Computed values

Q: What does r2SCAN meta-GGA give for a Ga vacancy with added 2 H near the interface of pseudomorphic Al0.25Ga0.75N on GaN(0001) (4.2 Å into the Al0.25Ga0.75N from interface 1, the Ga face, (0001), of GaN against Al0.25Ga0.75N) (remark: one site in one model; not checked against measurements)?
A: The energy required to remove 2 H as free atoms, with the charge staying at 0 is 9.32 eV, the energy required to remove 2 H as free atoms, with the charge staying at -1 is 9.55 eV, the energy released on binding 2 free H atoms, EF at mid-gap of GaN is 9.55 eV and the energy released on binding 2 free H atoms, EF = E_CBM of GaN is 7.82 eV.

Q: What does r2SCAN meta-GGA give for a Si vacancy with added 2 H near the interface of HfO2/SiO2 on Si(001) (3.0 Å into the Si from interface 1, the upper (001) face of Si against SiO2) (remark: one site in one model; a nearby site is lower; a lower state of another sort isn't counted; not checked against measurements)?
A: The energy required to remove 2 H as free atoms, with the charge staying at +1 is 6.28 eV, the energy required to remove 2 H as free atoms, with the charge staying at 0 is 6.53 eV, the energy required to remove 2 H as free atoms, with the charge staying at -1 is 6.14 eV, the dissociation energy into 2 free H atoms, Fermi level at the VBM of Si is 6.48 eV and the binding energy of 2 H atoms with respect to free atoms, positive for bound, Fermi level at the middle of the Si band gap is 6.50 eV.

Q: What does HISS give for a V_O–2H complex near the SiO2/4H-SiC(11-20) interface (distance from interface 1 into the amorphous SiO2: 0.6 Å) (remark: one site in one model; the passivant doesn't stay bonded at the defect; the defect moves or rebonds away from this site; not checked against measurements)?
A: The energy required to remove 2 H as free atoms, with the charge staying at +1 is 7.07 eV and the binding energy (positive if bound) relative to 2 free H atoms (Fermi level at the VBM of 4H-SiC) is 6.74 eV.

Q: What does HISS give for a missing sulfur atom with 2 added hydrogen atoms near the monolayer-MoS2/amorphous-HfO2 interface (interface 1, 1.5 Å deep in the monolayer MoS2) (remark: one site in one model; not checked against measurements)?
A: The energy required to remove 2 H as free atoms, with the charge staying at -2 is 4.27 eV.